Computed values

G0W0@ωB97X-D3(BJ)//ωB97X-D3(BJ) predicts that gaseous Se(vinyl)2 (name: divinylselenium) (remark: not checked against measurements) has an ionisation energy of occupied level 11, counted from the highest, degenerate levels grouped of 21.9 eV, an ionisation energy of occupied level 12, counted from the highest, degenerate levels grouped of 24.5 eV and an ionisation energy of occupied level 13, counted from the highest, degenerate levels grouped of 25.3 eV.